Simulation summary

ZrNbMoB7 (space group R-3m)
functional: PBE
enthalpy of formation: -0.63 eV per atom

KBiP2O7 (space group P1)
functional: DD-r2SCANH with spin-orbit coupling
theoretical bandgap energy: 6.55 eV